- cubic yttrium oxide, O self-interstitial (O_i), charge +1, spin 1/2, about C1 symmetry, nucleus: Y with 7 O at 2.18 to 2.33 Å, 2.31 Å from the atom with the most spin: DFT-HSE06 (remark: the isotropic part lacks core polarization) isotropic ⁸⁹Y hyperfine coupling a 2.30 MHz, axial ⁸⁹Y hyperfine coupling b (A∥ = a + 2b) 0.10 MHz